NaCuTa2O6 [P42/nmc]
functional: HSE06
calculated lowest direct bandgap: 1.33 eV
calculated E_gap with SO coupling: 1.28 eV

AlScYLaO₆ [#4]
functional: evGW0 from r²SCAN
smallest direct gap from eigenvalue self-consistent GW0: 7.99 eV

KI(110)/SrCuAs(101̄0)
functional: r²SCAN+rVV10 with HSE06 band edges
valence band offset ΔE_v (positive if lower in SrCuAs): -3.53 eV
conduction band offset ΔE_c (positive if lower in SrCuAs): 0.653 eV

Cu₃PSe₄(110)/InSb(100)
functional: r²SCAN+rVV10 with HSE06 band edges
valence band offset ΔE_v (positive if lower in InSb): -0.646 eV

NdPt₂(110)/InF₃(011̄2)
functional: r²SCAN+rVV10
remark: this method failed a lab check: work of separation
W_sep: 3.06 J/m2

CdBaPF [#129]
functional: HSE06
calculated energy gap: 1.86 eV

AuSn(101̄1)/NaBr(100)
functional: r²SCAN+rVV10
shortest distance across the interface: 2.78 Å
dipole potential step across the interface: 0.779 eV

tetragonal HfO₂(001)/cubic C(100)
functional: r²SCAN+rVV10
shortest distance across the interface: 1.43 Å
dipole potential step across the interface: -1.02 eV